{"formula": "Mg2Cd2HgTe5", "sg": "R3m, no. 160", "case": "-1.2% biaxial strain in the (0001) plane", "xc": "r2SCAN", "softest optical mode frequency at q = 0 (negative if unstable) [cm^-1]": 18.19}
{"formula": "LaAg2Al2", "sg": "I4/mmm, no. 139", "case": "at 1.5 GPa", "xc": "AM05", "D(E) averaged from about 0.2 eV below to about 0.2 eV above E_F [states/eV per atom]": 0.627}
{"formula": "RuPtO4", "sg": "Cmmm, no. 65", "case": "-1.2% biaxial strain in the (001) plane", "xc": "HISS", "remark": "doubtful: the run may have ended in a false, metastable or unconverged electronic or spin state", "softest optical mode frequency at q = 0 (negative if unstable) [cm^-1]": -824.2}
{"formula": "CaMg3Se4", "sg": "Cm, no. 8", "case": "-1.2% uniaxial strain along [010]", "xc": "r2SCAN+D3(BJ)", "theoretical band gap E_g [eV]": 3.26}
{"formula": "K4BaSnSe2Te2", "sg": "Pm, no. 6", "xc": "PBEsol", "volume [Å³/atom]": 43.2}
{"formula": "TiCu3", "sg": "P4/mmm, no. 123", "xc": "LDA", "volume [Å³/atom]": 12.0}
{"formula": "ZrTiTe4", "sg": "P2/m, no. 10", "xc": "LDA", "D(E) averaged from about 0.2 eV below to about 0.2 eV above E_F [states/eV per atom]": 0.366}
{"formula": "ScBiSbInO6", "sg": "R3, no. 146", "case": "at 2 GPa", "xc": "HLE16", "relative permittivity ε_r (electronic contribution, averaged over directions)": 4.421, "directionally averaged long-wavelength refractive index": 2.103, "signed birefringence (n_ε − n_ω)": -0.109}